crystal & system & functional & remark & core-level Si 2p3/2 binding-energy shift (relative to Si bonded to 3 C and Cl in gaseous SiMe3Cl) [eV] \\
\hline
amorphous SiO2 bearing 4.1 OH groups per square nanometer & Si atom (in a molecule with no bond to the surface; bonded to 3 C and Cl) of intact adsorbed SiMe3Cl, adsorbed at an areal density of 0.69/nm² & PBEsol ΔSCF on r²SCAN+rVV10 geometries & not checked against measurements; one small patch, and a learned potential made the glass; the surface is metastable, as it has a lower form & -0.20 \\